Computed values

In3GaSe2S2 (space group Pm) by PBEsol -> heat of formation -0.5 eV/atom
monoclinic Co-Fe-Ag compound Co8FeAg (space group P2/c), 2/2 superlattice by r²SCAN -> heat of formation 0.1 eV/atom